Calculated properties

With r²SCAN+rVV10, we obtain for the etch step ClF3(g) → ClF2 (on 1 In and 1 O) + F (on 2 In) (ClF3 breaking its Cl-F bond) on bare bixbyite In2O3(111) (1.78 nm² cell) a scissile F–Cl bond length in the transition structure of 1.93 Å. Calculations on the etch step ClF3(g) → ClF2 (on 1 O) + F (on 1 Zr) (ClF3 breaking its Cl-F bond) on bare monoclinic ZrO2(-111) (1.33 nm² cell) with r²SCAN+rVV10 (remark: other bonds change too) yield a scissile F–Cl bond length in the transition structure of 1.70 Å.